1. Al1 Ni4 Th1 (Cmmm, No. 65), (0 4 1) face, without spin polarization: DFT (r2SCAN) vacuum work function 3.83 eV